Simulation summary

Ta3Mo3C4N2 (P2) / OFR2 (remark: doubtful: it includes the strain energy of another functional's geometry) / energy relative to the composition-weighted average of TaMoN₂ and TaMoC₂ in their Pmm2 forms: -110.7 meV/atom